At the HISS level, a germanium divacancy in zinc-blende Si0.5Ge0.5 (atomically ordered alloy, net magnetization 0 μB/cell (q = 0), 1 μB/cell (q = -1)) (remark: the same atoms are lower as another defect; the spin is unsure; may be a broken-symmetry spin state; such barriers missed their lab check, and real ones can be far lower) shows a Marcus barrier height for hole trapping at the defect with charge -1 of 0.15 eV.